{"formula": "B1 KCl", "xc": "AM05", "TO phonon wavenumber at the Brillouin zone centre [cm-1]": 123, "expt.": "zone-centre TO phonon = 142 cm⁻¹ (infrared reflectivity oscillator fit)"}
{"formula": "rocksalt RbI", "xc": "LDA", "TO phonon wavenumber at the Brillouin zone centre [cm-1]": 85.4, "expt.": "zone-centre TO phonon = 77 cm⁻¹"}
{"formula": "CsCl-type TlCl", "xc": "optB86b-vdW", "TO phonon wavenumber at the Brillouin zone centre [cm-1]": 58.9, "expt.": "zone-centre TO phonon = 64 cm⁻¹ (far-infrared spectroscopy)"}
{"formula": "zincblende CuI", "xc": "PBE", "TO phonon wavenumber at the Brillouin zone centre [cm-1]": 122, "expt.": "zone-centre TO phonon = 16.6 meV (zincblende, 4 K)"}
{"formula": "zinc-blende GaP", "sg": "F-43m", "xc": "PET-OMAD, harmonic, on a structure that the potential relaxed and DFT didn't", "TO phonon wavenumber at the Brillouin zone centre [cm-1]": 347, "expt.": "zone-centre TO phonon = 367 cm⁻¹ (300 K)"}
{"formula": "spinel Co3O4", "xc": "RPBE", "remark": "the highest polar mode's", "TO phonon wavenumber at the Brillouin zone centre [cm-1]": 566}
{"formula": "ZnTe", "sg": "F-43m", "xc": "LAK", "TO phonon wavenumber at the Brillouin zone centre [cm-1]": 171, "expt.": "zone-centre TO phonon = 177 cm⁻¹ (zincblende, bulk sample)"}
{"formula": "cubic CdF2", "xc": "rev-vdW-DF2", "TO phonon wavenumber at the Brillouin zone centre [cm-1]": 212, "expt.": "zone-centre TO phonon = 206 cm⁻¹ (fluorite, 298 K)"}
{"formula": "monoclinic MgWO4", "xc": "PBE", "remark": "the highest polar mode's", "TO phonon wavenumber at the Brillouin zone centre [cm-1]": 837}
{"formula": "cubic TlI", "xc": "r2SCAN", "TO phonon wavenumber at the Brillouin zone centre [cm-1]": 24.5, "expt.": "zone-centre TO phonon = 53 cm⁻¹ (CsCl type, infrared absorption)"}
{"formula": "rocksalt NaF", "xc": "SCAN", "TO phonon wavenumber at the Brillouin zone centre [cm-1]": 276, "expt.": "zone-centre TO phonon = 239 cm⁻¹ (rock-salt, neutron scattering)"}
{"formula": "corundum-type Mg4Ta2O9", "xc": "HSEsol", "remark": "the highest polar mode's", "TO phonon wavenumber at the Brillouin zone centre [cm-1]": 788}
{"formula": "NiWO4", "sg": "P2/c", "xc": "PBE+D3", "remark": "the highest polar mode's", "TO phonon wavenumber at the Brillouin zone centre [cm-1]": 807}
{"formula": "orthorhombic K3SbS4", "xc": "PBE0", "remark": "the highest polar mode's", "TO phonon wavenumber at the Brillouin zone centre [cm-1]": 387}
{"formula": "diamond (C)", "xc": "LDA", "TO phonon wavenumber at the Brillouin zone centre [cm-1]": 1323, "LO phonon frequency at Γ [cm-1]": 1323, "expt.": "zone-centre TO phonon = 1332 cm⁻¹ (diamond, first-order Raman shift), zone-centre LO phonon = 1333 cm⁻¹ (diamond, 300 K)"}
{"formula": "zinc-blende AlAs", "sg": "F-43m", "xc": "HSE06", "TO phonon wavenumber at the Brillouin zone centre [cm-1]": 361, "expt.": "zone-centre TO phonon = 362 cm⁻¹ (300 K)"}